With DFT (PBEsol), we obtain for Cs3KAg4O4 (Imm2) a mean distance from K to its 4 nearest neighbours of 2.871 Å.

Calculations on CsKAg2O2 (Immm) with DFT (PBEsol) yield a mean distance from K to its 4 nearest neighbours of 2.821 Å.